Simulation summary

1. amorphous SiO₂ with 4.1 OH/nm², band of the O-H stretch of hydrogen-bonded OH bonded to Si (the 3rd highest in wavenumber of 3 such; one mode per cell) at the reacting site after the step O-H* + SiMe3(NEt2) → O-SiMe2(NEt2)* + CH4, 1.5 nm² surface cell: GGA-PBEsol (remark: not checked against measurements; one small patch, and a learned potential made the glass; the product may have lower forms; rough, from few k-points) infrared band strength per cell, summed over the two in-plane axes 3900 km/mol